Simulation summary

formula & case & method & remark & Bader charge of Mo (ground state) [e] & Bader charge of Mo (with the core hole, counting its charge) [e] \\
\hline
clean Mo(110) surface & surface Mo atom (bonded to 10 Mo, and to N of the adsorbate; 0.1 Å above the adsorbate-free surface's top heavy atom; one of 2 alike) beside the adsorbed product of the step SiMe3(NMe2) → SiMe3* + NMe2*, coverage = 0.89/nm2 & r²SCAN on r²SCAN+rVV10 geometries & the product may have lower forms & 0.25 & -0.19 \\